DFT results

- GaIn₂Cd₃P₃Se₃ [Cm], +1.6% equibiaxial strain in (010): HSE06 calculated VBM–CBM gap 1.2 eV
- Ag4CaBi2 [R-3m]: r2SCAN+D3(BJ) ΔH_f -0.2 eV atom⁻¹